First-principles data

Compound	Space group	Functional	Result
ZnIn2P2	P-6m2	r2SCAN+rVV10	density 4.37 g/cm³; energy above competing phases 139 meV/atom; cohesive energy 2.96 eV/atom
spinel ZnSc<sub>2</sub>S<sub>4</sub>	-	B3LYP	net moment 0.00 μB/atom